{"compound": "ordered In₀.₅Al₀.₅Sb(100) surface", "space_group": "#115", "system": "film 11.2 angstroms in thickness", "method": "r2SCAN", "conduction band minimum below the vacuum level [eV]": 4.04}
{"compound": "Ga₂PdRu", "space_group": "#225", "system": "neutral Ga_Pd center, simulation box of 32 atoms", "method": "PBEsol", "density of states N(E) averaged over approximately E_F ± 0.4 eV [states/eV per atom]": 0.495}